Simulation summary

compound; system; theory; remark; result
parallel-aligned InSe homobilayer with AbbA-BccB stacking order; at -1% biaxial strain, sites lettered from the bottom, anions in capitals; HSE06 on r2SCAN+rVV10 geometries; not checked against measurements; computed bandgap 2.06 eV
6.25 cat.% Gd + 6.25 cat.% Ga co-doped tetragonal Hf0.5Zr0.5O2 (P42/nmc) with compensating O vacancies on 3.12% of O sites; stress-free, one quasi-random Hf14Zr14Gd2Ga2O62 cell; HSE06 on r2SCAN+rVV10 geometries; "not checked against measurements; 4f levels left out"; computed bandgap (counting any defect levels) 5.63 eV
180° domain wall on the (31-40) plane in wurtzite GaN; an IDB* with a kink every 3½ cells, whose step moves those kinks, at -2% biaxial strain across the polar axis; HSE06 on r2SCAN+rVV10 geometries; "not checked against measurements; small changes of the gap are unreliable"; "computed bandgap (of a single domain, on the supercell's k-mesh) 3.31 eV; computed bandgap (with the walls, on the supercell's k-mesh) 3.39 eV; valence-band offset relative to a single domain -0.02 eV; change in conduction band minimum from the single-domain value 0.06 eV"
rutile TiO2 supercell (12 formula units) containing 1 oxygen vacancy and 2 La substituting for Ti; lowest arrangement found, stress-free, space group P1; HSE06 on r2SCAN+rVV10 geometries; "not checked against measurements; the rutile cell is probably only metastable; the rutile cell is partly reconstructed; the rutile cell can't hold a distortion that may lower it"; computed bandgap 3.96 eV
Ni-doped tetragonal (P42/nmc) HfO2 with Ni on 6.25% of cation sites and compensating vacancies on 3.12% of O sites; stress-free, one quasi-random Hf30Ni2O62 cell; PBEsol; "not checked against measurements; the tetragonal cell is distorted, and is tetragonal only on average"; computed bandgap (counting any defect levels) 1.27 eV
m-phase HfO2 (P21/c) with a titanium content of 12.5% of all cations; clamped to the polar phase's (111) plane at -2% biaxial strain, in its own lowest orientation, one quasi-random Hf28Ti4O64 cell; HSE06 on r2SCAN+rVV10 geometries; "not checked against measurements; the monoclinic phase is strongly distorted"; computed bandgap (counting any defect levels) 4.83 eV
monolayer NbOCl2 in the NbOI2 structure; at +2% strain along the metal-oxygen chain axis with the other axis held, relaxed from a polar start; r2SCAN+rVV10; not checked against measurements; computed bandgap 1.28 eV
monoclinic (P21/c) ZrO2; clamped to the polar phase's (001) plane at +2% biaxial strain, in its own lowest orientation; HSE06 on r2SCAN+rVV10 geometries; not checked against measurements; computed bandgap 5.28 eV
polar orthorhombic (Pca21) HfO2 with Zr on 75% of the cation sites, with the dopants filling adjacent cation planes in turn, normal to the polar phase's a axis; stress-free, Zr24Hf8O64 cell, uniform polarization reversal with oxygen crossing the cation planes, through Pbcm; HSE06 on r2SCAN+rVV10 geometries; -; computed bandgap (at the transition state) 5.57 eV
Ca,O-codoped wurtzite Al0.67Sc0.33N with 4.17% of the cation sites occupied by Ca and 4.17% of the anion sites by O; stress-free, one quasi-random Al30Sc16Ca2N46O2 cell, uniform polarization reversal through the layered hexagonal structure; HSE06 on r2SCAN+rVV10 geometries; -; computed bandgap (at the transition state) 2.85 eV
5-layer stack of BN in Ab Ca Bc Cb Ba stacking; sites lettered from the bottom, anions in capitals; r2SCAN+rVV10; not checked against measurements; computed bandgap 4.82 eV
rutile TiO2 supercell (8 formula units) containing 1 oxygen vacancy and 2 Al substituting for Ti; lowest arrangement found, (100) film at 0% biaxial strain, space group Cm; HSE06 on r2SCAN+rVV10 geometries; not checked against measurements; computed bandgap 3.80 eV